Computed values

r2SCAN gives CN3Ti4 (Pm-3m, No. 221) a states at the Fermi level of 0.36 per eV per atom. r2SCAN predicts that Fe3Ta2S8 (Pbam) has a states at the Fermi level of 0.15 per eV per atom. r2SCAN gives Al9Ru5Y2 (I4/mmm, No. 139) a states at the Fermi level of 0.16 per eV per atom. r2SCAN predicts that MnRh6Sc (P4/mmm, No. 123) has a states at the Fermi level of 0.81 per eV per atom. r²SCAN+rVV10 predicts that CrPt2Se6 (C2/m, No. 12) has a states at the Fermi level of 0.40 per eV per atom. r2SCAN gives As2NiTm2 (P63/mmc, No. 194) a states at the Fermi level of 0.21 per eV per atom. r²SCAN+rVV10 predicts that SnTeY (P4/nmm, No. 129) has a states at the Fermi level of 0.46 per eV per atom. r2SCAN gives Ag2Au5Al2 (C2/m) a states at the Fermi level of 0.28 per eV per atom.